r2SCAN predicts that substitutional O on the Si site at the 90° Shockley partial dislocation in cubic Si (Fd-3m) (Burgers vector 1/6⟨112⟩, line along ⟨110⟩, glide plane (111), core structure: glide set, with the double-period reconstruction, one defect per 15.4 Å of line) (remark: this method missed its lab check) has a binding energy to the dislocation in charge state 0 (positive = attractive) of 2.07 eV.
HSE06 on r2SCAN geometries gives C substituting for Si at the 90° Si-core basal Shockley partial in hexagonal SiC (P6$_{3}$mc) (4H polytype, Burgers vector 1/3⟨1-100⟩, line along ⟨11-20⟩, glide plane (0001), core structure: glide set, with the double-period reconstruction, one defect per 12.3 Å of line) (remark: the same calculation in r2SCAN missed its lab check in Si) a defect–dislocation interaction energy, attraction counted as positive, Fermi energy 0.6 eV above the valence band edge of 2.05 eV and a defect–dislocation interaction energy, attraction counted as positive, Fermi energy 2.91 eV above the valence band edge of 1.39 eV.